Computed values

At the WC level, L10 AuCu (P4/mmm) shows a density of states within about 0.2 eV of the Fermi level of 0.296 states/eV per atom and a mean Fermi velocity of 9.393 10⁵ m/s.
According to rev-vdW-DF2, CdSiSeTe$_{2}$ (R3m, #160) has a density of states within about 0.2 eV of the Fermi level of 0.403 states/eV per atom.
At the DFT (r2SCAN) level, Al$_{4}$Cu$_{3}$(1 0 0) surface (C2/m, #12) (17.4-Å-thick slab) shows a density of states within about 0.2 eV of the Fermi level of 0.328 states/eV per atom.
According to DFT (r2SCAN), manganese phosphide(0 0 1) surface (Pnma, #62) (11.6-Å-thick slab) has a density of states within about 0.2 eV of the Fermi level of 0.589 states/eV per atom, a spin polarisation near the Fermi level of -16.74 % and a largest spin moment on one atom of 2.510 μB.
At the DFT (r2SCAN) level, the (100) surface of D022-TiGa3 (I4/mmm) (5.7 Å film) shows a density of states within about 0.2 eV of the Fermi level of 0.735 states/eV per atom.
According to DFT (PBEsol), WSiGe(0 1 0) surface (Pmmn, #59) (16.1-Å-thick slab) has a density of states within about 0.2 eV of the Fermi level of 0.569 states/eV per atom.
According to vdW-DF2, NbTiSi$_{2}$(0 1 0) surface (Immm, #71) (4.5-Å-thick slab) has a density of states within about 0.2 eV of the Fermi level of 0.582 states/eV per atom.
At the DFT (r2SCAN) level, the (001) surface of NaHg (Cmcm) (8.0 Å film) shows a density of states within about 0.2 eV of the Fermi level of 0.386 states/eV per atom.